Computed values

DFT-LDA run on CaRhSiN (P4/nmm) finished: heat of formation = -1.23 eV per atom
RPA@r2SCAN run on tetragonal Ti2VZn (P4/mmm, No. 123) finished: heat of formation = -0.07 eV per atom